Calculations on Nb5Sn2Ge (I4/mcm) with r²SCAN yield a mean interband ε″ (800–2500 nm) of 42. With r²SCAN, we obtain for Sr2Cu4AlSi3 (P-4m2) an optical dielectric constant (real part, 633 nm) of -4.2 and an imaginary dielectric function ε2(633 nm) of 12. With r2SCAN+rVV10, we obtain for K2OsBr4Cl2 (C2/m) an enthalpy of formation of -1.20 eV/atom. Calculations on NbVIr2 (P4/mmm) with r²SCAN (remark: With all its spins parallel, the crystal lies 9.3 meV per spin above this order in r2SCAN, which is far more than in the model. So its spins don't follow the model, and none of these values can be relied on) yield a Weiss temperature θW of 282 K. Calculations on ScZr12Zn3 (P4/mmm) with r²SCAN (remark: metallic, and in good metals electrons carry most of the heat) yield a ratio of bulk to shear moduli (K/G) of 2.08, a longitudinal sound velocity of 4.81 km/s, a transverse sound velocity of 2.60 km/s, a mean acoustic wave velocity of 2.91 km/s, a characteristic Debye temperature Θ of 312 K and a κ_min of 0.73 W m-1 K-1. Calculations on BaCu2Sb2Se6 (P-1) with r2SCAN+rVV10 yield a VB1–VB2 splitting of 0.27 eV. With r²SCAN, we obtain for LiCaSi2 (Pnma) a bulk elastic modulus of 51 GPa. Calculations on Ca2Zn15In2 (R-3m) with r²SCAN yield a mean Bader basin volume V_Bader of Ca of 14.1 Å³, a mean Bader basin volume V_Bader of Zn of 16.5 Å³ and a mean Bader basin volume V_Bader of In of 21.2 Å³. With r2SCAN+rVV10, we obtain for C13H14BrNO (P-1) a mean Bader basin volume V_Bader of C of 9.7 Å³, a mean Bader basin volume V_Bader of H of 6.3 Å³, a mean Bader basin volume V_Bader of O of 15.7 Å³, a mean Bader basin volume V_Bader of N of 13.3 Å³ and a mean Bader basin volume V_Bader of Br of 38.4 Å³. With r²SCAN, we obtain for Y2Rh2Pd (P4/mbm) an optical dielectric constant (real part, 633 nm) of 1.6 and an imaginary dielectric function ε2(633 nm) of 29. Calculations on NaSn2MoF8 (P-1) with r2SCAN+U yield an average molybdenum spin moment with its induced spin polarisation included of 3 μ_B. Calculations on SrPdGa (P21/c) with r²SCAN yield a ρλ product along the least favorable axis of 42.5 ×10⁻¹⁶ Ω m². With r2SCAN+U shifted to the HSE06 gap, we obtain for Pb2UF8 (I4/mmm) a long-wavelength refractive index of 1.63, an electronic contribution to the dielectric constant of 2.67, a RI at 589 nm of 1.65, a Δn (long-wavelength limit) of 0.009, a birefringence at 589 nm of 0.010 and a Vd of 48. Calculations on Li2WF6 (P42/mnm) with r2SCAN+U yield an absolute value of the spin moment μS at the W site (SOC included) of 0.90 μ_B and a net spin moment with SOC of 1.94 μB per formula unit. With r²SCAN, we obtain for ordered Cs1.5Rb0.5CrO4 (P-3m1) a VB1–VB2 splitting of 0.00 eV. With r²SCAN, we obtain for Ni5IrGe2 (Pbam) an enthalpy of formation of -0.21 eV/atom. With r2SCAN+U, we obtain for SrFe2IrO6(O2) (P-1) an EFG tensor eigenvalue Vzz for Sr of -11.3 ×10²¹ V/m², a (Vxx − Vyy)/Vzz at the Sr site of 0.40, an unsigned quadrupole coupling constant (QCC) of Sr of 83.2 MHz, a highest nuclear quadrupole resonance frequency of strontium of 13.7 MHz, an EFG tensor eigenvalue Vzz for Fe of -8.80 ×10²¹ V/m² and a (Vxx − Vyy)/Vzz at the Fe site of 0.71. Calculations on Ba2MgAg (Cmcm) with r²SCAN yield a minimum Mg–Ag interatomic distance of 2.87 Å and a minimum Ba–Ag interatomic distance of 3.57 Å. With r²SCAN, we obtain for Ca3NiIn3Ge2 (P-62m) a Ca 3d partial density of states at the Fermi level per eV per Ca atom of 0.17, a Ni 3d partial density of states at the Fermi level per eV per Ni atom of 0.16, an In 5s partial density of states at the Fermi level per eV per In atom of 0.042, an In 5p partial density of states at the Fermi level per eV per In atom of 0.24, a Ge 4s partial density of states at the Fermi level per eV per Ge atom of 0.005 and a Ge 4p partial density of states at the Fermi level per eV per Ge atom of 0.28. With r²SCAN, we obtain for YMnNi4 (Cmmm) a DOS at the Fermi level of 0.58 per eV per atom. With r²SCAN, we obtain for Fe4AlSi3 (P4/mmm) a theoretical Eg of 0.00 eV. With r²SCAN, we obtain for CuAg2In2 (C2/c) a volume-normalized absorption cross section of a small nanosphere in water (400–700 nm) of 9.6 μm²/μm³ and a volume-normalized absorption cross section of a small nanosphere in water (700–1350 nm) of 2.2 μm²/μm³. With r²SCAN, we obtain for MoFeRh2 (I4/mmm) a DOS at the Fermi level of 0.65 per eV per atom. Calculations on Ca5ZnGa4 (P4/mmm) with r²SCAN yield a bare Drude plasma energy of 5.90 eV, an unscreened plasma energy (minimum over polarisation directions) of 5.34 eV, a lowest plasmon energy of 11.42 eV, a plasmonic quality factor −ε1/ε2 at 633 nm of 1.0, a total solar absorptance of an opaque surface of 30 % and a daylight transmittance of a 10 nm film of 40 %.